- amorphous InGaZnO4, metal atom (of those within 4 Å) whose 1s level changes most at interstitial H (charge +1): r2SCAN ΔSCF (remark: not checked against measurements; a learned potential made the glass; some sites aren't minima in HSE06; some sites include a lasting rearrangement of the glass) scatter (1σ) of the core-level Zn 2p binding-energy shift (over 25 sites where that is Zn) 0.31 eV
- CH3I adspecies on the Si termination of NbSi2(10-12): rev-vdW-DF2 zero-point energy change on adsorption 0.01 eV, net Bader charge on the adsorbate 0.01 e, work function change on adsorption (one adsorbate per 1.53 nm²) -0.54 eV, highest harmonic wavenumber of the adsorbate 3101 cm-1
- OH(a) → H(a) + O(a) dissociation step on the Al-terminated Al3Ta(110) facet: harmonic transition-state theory on RPBE//rev-vdW-DF2 log10 of the forward rate constant in s⁻¹ (200 °C) 3.7, log10 of the forward rate constant in s⁻¹ (300 °C) 5.3, log10 of the forward rate constant in s⁻¹ (400 °C) 6.4
- cyclo[CH(O)CHCHCHCHCHCHCH]* → cyclo[CHCHCHCHCHCHCHCH]* + O* on Cu(111): harmonic transition-state theory on r2SCAN+rVV10//rev-vdW-DF2 (remark: the same calculation in rev-vdW-DF2 missed its lab check on barriers) log10 of the forward rate constant in s⁻¹ (200 °C) 8.2, log10 of the forward rate constant in s⁻¹ (300 °C) 9.1, log10 of the forward rate constant in s⁻¹ (400 °C) 9.8, log10 of the backward rate constant in s⁻¹ (300 °C, per site at unit coverages) 1.5
- the Al adatom on Al/Au-terminated P21/m AuAl(10-1), ideal cut, lowest-energy termination, cell with β = 92°: r2SCAN + transition-state theory with r2SCAN vibrations (remark: this method missed its lab check on pure metals' adatoms; may depend on the cell's size; this ideal face wouldn't be stable in equilibrium) log10 of the defect's own diffusion coefficient in cm²/s at 300 °C (along [010]) -3.7
- tetragonal HfSiO4 (I4_1/amd, #141), V_Hf, net spin 1 μB at charge +1 and 0 μB at charge 0: DD-r2SCAN (remark: such values missed their lab check) vertical emission energy if radiative (electron capture at charge +1) 5.15 eV, vertical photoionization energy (electron release from charge 0) 8.26 eV, vertical emission energy if radiative (hole capture at charge 0) 0.32 eV, vertical photoionization energy (hole release from charge +1) 3.43 eV
- the reaction OH* → H* + O* on Si-terminated Mo5Si3(110): r2SCAN+rVV10//rev-vdW-DF2 (remark: the same calculation in rev-vdW-DF2 missed its lab check) activation barrier from the adsorbed reactant 1.05 eV
- SiH2CH2CHCH2(a) → SiHCH2CHCH2(a) + H(a) on the Si-terminated (111) face of NiSi2: optB88-vdW//rev-vdW-DF2 (remark: not checked against measurements) reaction energy (each species adsorbed separately) -0.12 eV